DFT results

ordered Zr0.5Ti0.5MoSi2 (Pmm2, orthorhombic) (+2% uniaxial strain along [001], other dimensions held) was studied in DFT (LDA), where its density of states within about 0.2 eV of the Fermi level equals 0.639 states/eV per atom.